Compound, Space group, Functional, Result
Co2N (dicobalt nitride), #58, HSEsol, density of states N(E) averaged over approximately EF ± 0.2 eV 0.393 states/eV per atom
Mo1 V1, #221, r²SCAN, "density of states N(E) averaged over approximately EF ± 0.4 eV 0.845 states/eV per atom; G_Hill 64.68 GPa; polycrystalline Young's modulus (Hill) 177.9 GPa; highest Γ-point phonon frequency of the simulation cell 299.5 cm^-1; mixing enthalpy (reference states: Mo and V, both in space group Im-3m) -130.7 meV/atom; Hill-averaged Poisson ratio 0.376"